r2SCAN with half a core hole gives an O atom (neighbours In at 2.02 Å (which has 5 O), In at 2.06 Å (6 O), In at 2.20 Å (6 O)) in amorphous In-Ga-Zn oxide (In:Ga:Zn = 4:1:1) (defect-free, quenched sample 1, 1 eV broadening, energy scale calibrated to ZnO's measured peak) (remark: such values missed their lab check; a learned potential made the glass) an onset of the O K-edge absorption (where the cross-section reaches 0.25 Mb) of 530.85 eV, a centroid of the O K-edge absorption (over 528 to 548 eV) of 538.46 eV, a peak energy of the O K-edge absorption (1st of 2 peaks) of 533.0 eV and a peak energy of the O K-edge absorption (2nd of 2 peaks) of 540.1 eV. LAK with a full core hole on r2SCAN geometries predicts that an O atom (of a hydroxyl; neighbours In at 2.13 Å (which has 6 O), In at 2.13 Å (5 O); H at 0.982 Å; 0.98 Å from the defect) at interstitial H (charge +1; as a hydroxyl; nearest metals Ga at 2.4 Å, In at 2.7 Å, In at 2.8 Å, Ga at 3.1 Å and Ga at 3.3 Å) in amorphous indium gallium oxide with an atomic In:Ga ratio of 1:1 (broadening width 1 eV, energies corrected to reproduce the experimental peak in ZnO) (remark: such values missed their lab check; a learned potential made the glass) has an onset of the O K-edge absorption (where the cross-section reaches 0.25 Mb) of 533.29 eV, a centroid of the O K-edge absorption (over 528 to 548 eV) of 539.31 eV, a peak energy of the O K-edge absorption (1st of 3 peaks) of 535.1 eV, a peak energy of the O K-edge absorption (2nd of 3 peaks) of 537.7 eV and a peak energy of the O K-edge absorption (3rd of 3 peaks) of 539.4 eV. LAK with a full core hole on r2SCAN geometries gives an O atom (neighbours Zn at 1.97 Å (which has 4 O), Zn at 2.02 Å (4 O), In at 2.11 Å (5 O), Zn at 2.12 Å (5 O)) in amorphous In-Ga-Zn oxide (In:Ga:Zn = 5:1:6) (defect-free, quenched sample 1, 1 eV broadening, energy scale calibrated to ZnO's measured peak) (remark: such values missed their lab check; a learned potential made the glass) an onset of the O K-edge absorption (where the cross-section reaches 0.25 Mb) of 531.50 eV, a centroid of the O K-edge absorption (over 528 to 548 eV) of 538.45 eV, a peak energy of the O K-edge absorption (1st of 3 peaks) of 533.6 eV, a peak energy of the O K-edge absorption (2nd of 3 peaks) of 537.6 eV and a peak energy of the O K-edge absorption (3rd of 3 peaks) of 540.8 eV. LAK with a full core hole on r2SCAN geometries gives an O atom (neighbours Ga at 1.87 Å (which has 4 O), Ga at 1.91 Å (4 O), Ga at 1.91 Å (4 O)) in amorphous oxide with a metal composition of In:Ga:Zn = 1:3:6 (sample 3, generated by quenching, no defect introduced, smeared by 1 eV, energy axis anchored to the peak position measured for ZnO) (remark: such values missed their lab check; a learned potential made the glass) an onset of the O K-edge absorption (where the cross-section reaches 0.25 Mb) of 533.16 eV, a centroid of the O K-edge absorption (over 528 to 548 eV) of 538.73 eV, a peak energy of the O K-edge absorption (1st of 3 peaks) of 534.7 eV, a peak energy of the O K-edge absorption (2nd of 3 peaks) of 537.8 eV and a peak energy of the O K-edge absorption (3rd of 3 peaks) of 546.9 eV. LAK with a full core hole on r2SCAN geometries predicts that the O atom (of those within 4 Å) whose 1s level changes most at an O vacancy (charge +2) in amorphous oxide with a metal composition of In:Ga:Zn = 4:2:3 (remark: such values missed their lab check; a learned potential made the glass; some sites aren't minima in HSE06; some sites include a lasting rearrangement of the glass) has an onset of the O K-edge absorption (where the cross-section reaches 0.25 Mb, with 1 eV broadening, calibrated to ZnO's measured peak, mean over 16 sites) of 531.70 eV, an onset of the O K-edge absorption (where the cross-section reaches 0.25 Mb, with 1 eV broadening, calibrated to ZnO's measured peak, lowest of 16 sites) of 530.43 eV, an onset of the O K-edge absorption (where the cross-section reaches 0.25 Mb, with 1 eV broadening, calibrated to ZnO's measured peak, highest of 16 sites) of 533.14 eV, a scatter (1σ) of the onset of the O K-edge absorption (over 16 sites) of 0.76 eV, a centroid of the O K-edge absorption (over 528 to 548 eV, with 1 eV broadening, calibrated to ZnO's measured peak, mean over 16 sites) of 538.33 eV and a centroid of the O K-edge absorption (over 528 to 548 eV, with 1 eV broadening, calibrated to ZnO's measured peak, lowest of 16 sites) of 537.91 eV. LAK with a full core hole on r2SCAN geometries gives an O atom (neighbours Ga at 1.81 Å (which has 4 O), Zn at 1.92 Å (4 O), Zn at 1.95 Å (4 O)) in amorphous oxide with a metal composition of In:Ga:Zn = 1:1:4 (sample 4, generated by quenching, no defect introduced, smeared by 1 eV, energy axis anchored to the peak position measured for ZnO) (remark: such values missed their lab check; a learned potential made the glass) an onset of the O K-edge absorption (where the cross-section reaches 0.25 Mb) of 532.25 eV, a centroid of the O K-edge absorption (over 528 to 548 eV) of 538.47 eV, a peak energy of the O K-edge absorption (1st of 3 peaks) of 535.6 eV, a peak energy of the O K-edge absorption (2nd of 3 peaks) of 540.2 eV and a peak energy of the O K-edge absorption (3rd of 3 peaks) of 546.7 eV. r2SCAN with half a core hole predicts that an O atom (neighbours Ga at 1.96 Å (which has 4 O), Zn at 2.04 Å (4 O), Zn at 2.05 Å (4 O), In at 2.12 Å (5 O); 2.32 Å from the defect) at an O vacancy (charge +2; the missing O was bonded to 2 In and 1 Zn; nearest metals Zn at 2.0 Å, In at 2.5 Å, In at 2.6 Å, Zn at 2.8 Å and Zn at 3.0 Å) in amorphous InGaZnO4 cooled from the melt at 270 K/ps (broadening width 1 eV, energies corrected to reproduce the experimental peak in ZnO) (remark: such values missed their lab check; a learned potential made the glass; includes a lasting rearrangement of the glass) has an onset of the O K-edge absorption (where the cross-section reaches 0.25 Mb) of 532.22 eV, a centroid of the O K-edge absorption (over 528 to 548 eV) of 538.43 eV and a peak energy of the O K-edge absorption (the only peak) of 537.7 eV. r2SCAN with a full core hole gives an O atom (neighbours Ga at 1.83 Å (which has 4 O), In at 2.24 Å (6 O), In at 2.24 Å (6 O)) in amorphous oxide with a metal composition of In:Ga:Zn = 2:2:1 (sample 2, generated by quenching, no defect introduced, smeared by 1 eV, energy axis anchored to the peak position measured for ZnO) (remark: such values missed their lab check; a learned potential made the glass) an onset of the O K-edge absorption (where the cross-section reaches 0.25 Mb) of 531.99 eV, a centroid of the O K-edge absorption (over 528 to 548 eV) of 538.11 eV, a peak energy of the O K-edge absorption (1st of 3 peaks) of 533.7 eV, a peak energy of the O K-edge absorption (2nd of 3 peaks) of 539.1 eV and a peak energy of the O K-edge absorption (3rd of 3 peaks) of 544.8 eV. r2SCAN with half a core hole gives an O atom (neighbours Ga at 1.84 Å (which has 4 O), Ga at 1.85 Å (4 O), Zn at 1.99 Å (4 O)) in amorphous oxide with a metal composition of In:Ga:Zn = 1:2:1 (sample 1, generated by quenching, no defect introduced, smeared by 1 eV, energy axis anchored to the peak position measured for ZnO) (remark: such values missed their lab check; a learned potential made the glass) an onset of the O K-edge absorption (where the cross-section reaches 0.25 Mb) of 533.12 eV, a centroid of the O K-edge absorption (over 528 to 548 eV) of 539.14 eV, a peak energy of the O K-edge absorption (1st of 2 peaks) of 538.2 eV and a peak energy of the O K-edge absorption (2nd of 2 peaks) of 544.6 eV. LAK with a full core hole on r2SCAN geometries predicts that an O atom (neighbours Ga at 1.81 Å (which has 4 O), In at 2.11 Å (5 O), In at 2.24 Å (6 O)) in amorphous oxide with a metal composition of In:Ga:Zn = 1:3:2 (sample 4, generated by quenching, no defect introduced, smeared by 1 eV, energy axis anchored to the peak position measured for ZnO) (remark: such values missed their lab check; a learned potential made the glass) has an onset of the O K-edge absorption (where the cross-section reaches 0.25 Mb) of 531.28 eV, a centroid of the O K-edge absorption (over 528 to 548 eV) of 538.17 eV, a peak energy of the O K-edge absorption (1st of 4 peaks) of 533.6 eV, a peak energy of the O K-edge absorption (2nd of 4 peaks) of 536.8 eV, a peak energy of the O K-edge absorption (3rd of 4 peaks) of 539.3 eV and a peak energy of the O K-edge absorption (4th of 4 peaks) of 543.5 eV. r2SCAN with half a core hole gives an O atom (of a hydroxyl; neighbours Ga at 1.96 Å (which has 4 O), Ga at 2.15 Å (6 O), Ga at 2.25 Å (5 O); H at 0.979 Å; 0.98 Å from the defect) at interstitial H (charge +1; as a hydroxyl; nearest metals Ga at 2.5 Å, Ga at 2.7 Å, Ga at 2.8 Å, Ga at 2.8 Å and Ga at 2.8 Å) in Ga2O3 in the amorphous phase (broadening width 1 eV, energies corrected to reproduce the experimental peak in ZnO) (remark: such values missed their lab check; a learned potential made the glass) an onset of the O K-edge absorption (where the cross-section reaches 0.25 Mb) of 534.82 eV, a centroid of the O K-edge absorption (over 528 to 548 eV) of 540.34 eV, a peak energy of the O K-edge absorption (1st of 5 peaks) of 536.5 eV, a peak energy of the O K-edge absorption (2nd of 5 peaks) of 538.0 eV, a peak energy of the O K-edge absorption (3rd of 5 peaks) of 539.4 eV and a peak energy of the O K-edge absorption (4th of 5 peaks) of 540.7 eV. r2SCAN with half a core hole predicts that an O atom (of a hydroxyl; neighbours Zn at 2.11 Å (which has 4 O), In at 2.28 Å (5 O), In at 2.48 Å (5 O); H at 0.982 Å; 0.98 Å from the defect) at interstitial H (charge +1; as a hydroxyl; nearest metals In at 2.5 Å, Zn at 2.7 Å, In at 2.8 Å, Ga at 2.9 Å and In at 3.1 Å) in amorphous oxide with a metal composition of In:Ga:Zn = 2:1:2 (broadening width 1 eV, energies corrected to reproduce the experimental peak in ZnO) (remark: such values missed their lab check; a learned potential made the glass) has an onset of the O K-edge absorption (where the cross-section reaches 0.25 Mb) of 532.52 eV, a centroid of the O K-edge absorption (over 528 to 548 eV) of 539.72 eV, a peak energy of the O K-edge absorption (1st of 5 peaks) of 533.9 eV, a peak energy of the O K-edge absorption (2nd of 5 peaks) of 537.6 eV, a peak energy of the O K-edge absorption (3rd of 5 peaks) of 540.4 eV and a peak energy of the O K-edge absorption (4th of 5 peaks) of 544.1 eV.